Computed values

GGA-PBEsol gives HgSrO2 (space group R-3m) an electron band mass of 0.57 m_0. HSE06 hybrid DFT gives a Si_Cr center (6-fold site) in C14 TiCr2 (space group P63/mmc) (1 in 24) a substitution energy E_sub of -2.85 eV.